Simulation summary

Formula & Symmetry & System & Functional & Remark & Energy of formation [eV] \\
\hline
HfTiAsP & P63mc & neutral Ti vacancy, 32-atom cell, from the pure elements & AM05 & doubtful: it includes the strain energy of another functional's geometry & 3.54 \\
NbWMo₂Se₈ & Imm2, No. 44 & neutral Mo-on-Se antisite (MoSe) (site 4 of 4), 24-atom cell, from the pure elements & rVV10 & - & 3.58 \\
ZrAuIn & P6₃/mmc, No. 194 & neutral Zr-on-Au antisite (ZrAu), 36-atom cell, from the pure elements & mBEEF & doubtful: it includes the strain energy of another functional's geometry & 1.84 \\
CsLa2CuSe4 & Cmcm & neutral Cs vacancy, 32-atom cell, from the pure elements & DFT-HSE06 & doubtful: it includes the strain energy of another functional's geometry & 3.66 \\
WMo3S4Te4 & Pmm2 & neutral Mo vacancy (next to 2 S and 4 Te), 24-atom cell, from the pure elements & MACE-MPA-0 (machine-learned potential) & doubtful: it includes the strain energy of another functional's geometry & 2.84 \\
YAg₉Bi₂ & P1̄, No. 2 & neutral Ag vacancy defect (VAg) (site 3 of 3), 36-atom cell, from the pure elements & DFT-HSE06 & doubtful: it includes the strain energy of another functional's geometry & 0.49 \\
Ca₃SbBr₃ & Pm3̄m, No. 221 & neutral Sb-on-Br antisite (SbBr), 28-atom cell, from the pure elements & DFT-HSE06 & doubtful: it includes the strain energy of another functional's geometry & 4.45 \\
La₃RhAl₃Ge₂ & P31m, No. 157 & neutral La vacancy defect (VLa), 27-atom cell, from the pure elements & SevenNet-l3i5 (machine-learned potential) & - & 2.77 \\
Pd₁₄ZnAs & Amm2, No. 38 & neutral Pd vacancy defect (VPd) (site 6 of 7), 32-atom cell, from the pure elements & r2SCAN+D3(BJ) & - & 1.11 \\
MgAg3Ga3 & R-3 & neutral Mg vacancy, 28-atom cell, from the pure elements & DFT-HSE06 & doubtful: it includes the strain energy of another functional's geometry & 0.82 \\
V₁₃Cr₃ & Amm2, No. 38 & neutral vanadium-on-Cr antisite (next to 1 Cr and 7 V), 32-atom cell, Cr-rich & DFT-PBEsol & - & 0.17 \\
CsRbLa2O4 & P-6m2 & neutral Cs vacancy, 32-atom cell, from the pure elements & MACE-MPA-0 (machine-learned potential) & - & 1.18 \\